First-principles data

Crystal	Symmetry	System	Method	Remark	Result
β-Ga2O3 (C2/m) containing Si_Ga defects at 9.5×10²⁰ cm⁻³ (2.5% of all Ga sites)	-	periodic array of neutral dopants, site beside 4 O, at the undoped r2SCAN lattice, no spin-orbit coupling	LAK on r²SCAN geometries	not checked against measurements	band velocity relative to the undoped band's (corrected for the array's band folding, at the Fermi surface) 0.99; spectral weight kept by the unfolded band (at the Fermi surface) 99 %; share of the band on Si (at the Fermi surface) 0.5 %; share of the band on the replaced atom before doping (at the Fermi surface) 1.2 %
ferroelectric LiTaO3	R3c, No. 161	Ge atom occupying a Li lattice site (GeLi)	r2SCAN meta-GGA	-	distance from the Ge atom to its nearest neighbour, O (charge +3) 1.88 Å; displacement of the Ge atom from the lattice site (charge +3) 0.20 Å; distance from the Ge atom to its nearest neighbour, O (charge +1) 2.18 Å; displacement of the Ge atom from the lattice site (charge +1) 0.13 Å
breaking of the germanium-germanium bond in Ge(GeH3)F2-GeH3 (a molecular model of germanium) by the HF2⁻ ion in water	-	3 further explicit waters, etchant at 1 mol/L, associative path	r²SCAN-D4/SMD//B3LYP-D4	this method missed its lab check; no saddle was found, so a constrained structure stands in for it	Gibbs energy of the first transition state relative to the separated reactants (Ge-F forms and H transfer, 25 °C) 36.0 kJ/mol
antipolar Pbca phase of ZrO2 with Al and Ta substituted on 3.12% and 3.12% of the cation sites, respectively	-	stress-free, one quasi-random Zr30AlTaO64 cell	r²SCAN+rVV10	-	effective coordination number of Al 5.4; mean bond length of Al 1.976 Å; effective coordination number of Zr 6.8; mean bond length of Zr 2.147 Å; effective coordination number of Ta 6.7; mean bond length of Ta 2.048 Å
indium zinc oxide (amorphous, 5 In per 1 Zn)	-	In atom (bonded to 5 O; 2.97 Å from the defect) at interstitial H (charge +1; as a hydroxyl; nearest metals In at 2.6 Å, In at 2.7 Å, In at 2.7 Å, In at 2.8 Å and In at 3.0 Å)	r2SCAN meta-GGA	not checked against measurements; a learned potential made the glass; without the cell's charged background, about 0.2 eV higher per unit of positive charge; with the core hole its sign may differ	initial-state In 1s binding-energy shift (relative to its element's mean in the defect-free film) 0.44 eV; initial-state In 1s binding-energy shift (relative to the same atom without the defect) 0.17 eV
silanol-terminated SiO2 (α-cristobalite, (101) face) with 4.9 single ≡Si–OH sites per nm²	-	O atom (bonded to C and Nb; one of 5 alike) of intact adsorbed Nb(OEt)5, coverage 0.61 per nm²	HSE06 ΔSCF on r²SCAN+rVV10 geometries	not checked against measurements	core-level O 1s binding-energy shift (relative to O bonded to C and Nb in gaseous Nb(OEt)5) -0.34 eV
Ba3Ti2O7 (Ruddlesden-Popper)	-	(001) film at -2% biaxial strain, space group I4/mmm, the ideal Ruddlesden-Popper cell's axes a ≤ b, single domain at 0 K and fixed strain	DFT-LDA	the same calculation in r2SCAN+rVV10 missed its lab check	permittivity between fields of ±1 MV/cm (normal to the film) 33.4; polarization induced by 1 MV/cm (normal to the film) 2.87 μC/cm²; energy density stored at 1 MV/cm (normal to the film) 1.43 J/cm³
the gas-phase dissociation CuCl(N2)⁻ → Cu(N2) + Cl⁻	-	-	ωB97M-V//ωB97X-D3(BJ)	not checked against measurements; a ligand is only loosely held, with no true bond	dissociation energy at 0 K 1.67 eV
gaseous NS	-	name: nitrogen monosulfide	PBE0-D3(BJ)//ωB97X-D3(BJ)	not checked against measurements	vertical ionization energy 9.27 eV; adiabatic ionization energy 9.15 eV; vertical electron affinity 1.19 eV; anion vertical detachment energy 1.60 eV
amorphous Ga-Zn oxide (Ga:Zn = 1:2)	-	12 non-hydroxyl O atoms (those within 4 Å of the defect) at interstitial H (charge +1; as a hydroxyl; nearest metals Zn at 2.3 Å, Zn at 2.4 Å, Ga at 2.5 Å, Zn at 2.5 Å and Zn at 2.6 Å)	r2SCAN meta-GGA	not checked against measurements; a learned potential made the glass; without the cell's charged background, about 0.2 eV higher per unit of positive charge	mean initial-state O 1s binding-energy shift (relative to the same atoms without the defect) 0.07 eV
two-atom system of uncharged B and Ca in free space	-	lowest electronic state found, spin-unrestricted	scalar-relativistic r²SCAN	-	expectation value of S² (0.1 Å apart) 0.76; expectation value of S² (0.125 Å apart) 0.75; expectation value of S² (0.15 Å apart) 0.75; expectation value of S² (0.2 Å apart) 0.75; expectation value of S² (0.25 Å apart) 0.75; expectation value of S² (0.3 Å apart) 0.75
gaseous Rh(OH)2⁻	-	anion of: dihydroxorhodium	ωB97M-V//ωB97X-D3(BJ)	-	ground-state spin multiplicity 3
gaseous SnEtCl	-	name: chloro(ethyl)tin	ωB97M-V//ωB97X-D3(BJ)	-	ground-state spin multiplicity 1
the aqueous equilibrium [Sc(OH)(H2O)5]²⁺ ⇌ [Sc(OH)2(H2O)4]⁺ + H⁺	-	-	ωB97M-V/SMD//B3LYP-D4 with 12 explicit outer waters	this method missed its lab check; the method's mean absolute error on like measurements is 1.6 log units	pKa at 25 °C 6.1; standard Gibbs energy of reaction at 25 °C 34.9 kJ/mol
PF3 adsorbed on Rh(111) precovered with 6.0 Cl per nm²	-	1.01 nm² cell	rev-vdW-DF2	this method missed its lab check on clean surfaces	adsorption energy (negative if bound) -1.63 eV; change in adsorption energy from the clean surface (positive if weaker) 0.18 eV
antipolar orthorhombic (Pbca) Hf0.5Zr0.5O2 with Ge on 6.25% of the cation sites	-	clamped to the polar phase's (001) plane at +1% biaxial strain, in its own lowest orientation, one quasi-random Hf15Zr15Ge2O64 cell	r²SCAN+rVV10	-	effective coordination number of Ge 5.3; mean bond length of Ge 1.922 Å; effective coordination number of Hf 6.8; mean bond length of Hf 2.142 Å; effective coordination number of Zr 6.7; mean bond length of Zr 2.154 Å
shorted FeCAP made of (001)-oriented Pca21 Hf0.5Zr0.5O2 and W(110) electrodes	-	8 cation planes thick, ordered alloy, bcc W strained to fit the film, single domain, polarization counted from cubic fluorite, with Si in place of all the outermost cations at its top interface, at the top electrode	TASK on r²SCAN+rVV10 geometries	the same calculation in r2SCAN+rVV10 missed its lab check; an interface reacted; includes any change in the interface's bonding	change in the electron barrier on polarization switching (pointing away from the electrode minus toward it) 0.53 eV
wurtzite AlN co-doped with Ca (16.7% of cation sites) and Ti (16.7% of cation sites)	-	stress-free, one quasi-random Al32Ca8Ti8N48 cell, uniform polarization reversal through the layered hexagonal structure	r²SCAN+rVV10	not checked against measurements	switching barrier 169.9 meV per formula unit; energy of the reversed state relative to the start, with the dopants left in place -5.3 meV per formula unit; spontaneous polarization (half the charge switched along c) 118.9 μC/cm²
a free-standing (001) film of 3 cation layers cut from polar orthorhombic (Pca21) Hf0.5Zr0.5O2	-	polar axis c, Hf and Zr in alternate planes, with 2 H2O taken up on each face and 1 × (H⁺ taken off on the positive face and H⁺ added on the negative face) per 26 Å² cell	r²SCAN+rVV10	not checked against measurements	surface energy (mean of both faces, relative to the crystal and free H2O at 0 K) -0.19 J/m²; energy relative to the bulk monoclinic (P21/c) phase and free H2O at 0 K -63.6 meV per cation; energy of the crystal that it was cut from relative to the bulk monoclinic (P21/c) phase 39.3 meV per cation; energy change from the bare film (per cell, taking up H2O, negative if favorable) -9.019 eV
Si DB with Si_2O backbonding near the Al2O3/Si(001) interface	-	0.6 Å into the Si from interface 2, the lower (001) face of Si against Al2O3, total charge +1, reaction: Si-H + H on an anion → bare Si + H2	r2SCAN meta-GGA	one path at one site in one model; the reactants have a lower arrangement; the same calculation in HSE06 missed its lab check	forward barrier 0.33 eV; reaction energy (final less initial state) -0.04 eV
clean surface of InGaZnO4 in the amorphous phase	-	surface O atom (bonded to Ga, In and Zn; 2.5 Å below the adsorbate-free surface's top heavy atom) beside reacted ZnMe2 (split into CH3Zn (on O) and CH3 (on In)), coverage 0.86 per nm²	PBEsol ΔSCF on r²SCAN+rVV10 geometries	its lab check passed, but had no case like this; one small patch, and a learned potential made the glass; other products may be lower	core-level O 1s binding energy (from the vacuum level of the adsorbate-free surface, calibrated to one measured line) 536.09 eV; core-level O 1s binding-energy shift (relative to the substrate's own line) 0.01 eV
amorphous phase of In-Ga-Zn-O with 2:1:3 cation stoichiometry	-	Zn atom (bonded to 4 O; 3.49 Å from the defect) at interstitial H (charge +1; as a hydroxyl; nearest metals Zn at 2.5 Å, Zn at 2.5 Å, In at 2.7 Å, Zn at 2.7 Å and In at 3.0 Å)	HSE06 on r²SCAN geometries	such values missed their lab check; a learned potential made the glass	quadrupole coupling C_Q of ⁶⁷Zn -11.0 MHz
reaction Ti(N(CH3)2)2Cl2* + H* → Ti(N(CH3)2)2Cl* + HCl* on Al-terminated γ-TiAl(110)	-	-	harmonic transition-state theory on RPBE//rev-vdW-DF2	may include the slab's own magnetism	log10 of the forward rate constant in s⁻¹ (200 °C, per site at unit coverages) -8.7; log10 of the forward rate constant in s⁻¹ (300 °C, per site at unit coverages) -4.8; log10 of the forward rate constant in s⁻¹ (400 °C, per site at unit coverages) -2.0; log10 of the backward rate constant in s⁻¹ (300 °C, per site at unit coverages) 4.1
aqueous equilibrium [Sc(H2O)7]³⁺ + NH3 ⇌ [Sc(NH3)(H2O)7]³⁺	-	-	r²SCAN-D4/SMD//B3LYP-D4 with 12 explicit outer waters	the same calculation in ωB97M-V/SMD missed its lab check; the method's mean absolute error on like measurements is 1.9 log units	log10 of the binding constant at 25 °C 1.4